According to r2SCAN+rVV10, Cs3TlPu2Cl9 (space group C2/m) has a D(EF) with spin-orbit interaction of 0.47 per eV per atom.